DFT results

Crystal  Space group  Case  Theory  Calculated smallest direct gap [eV]
InGaSSe2  No. 9  -0.5% biaxial strain in the (010) plane  HISS  2.532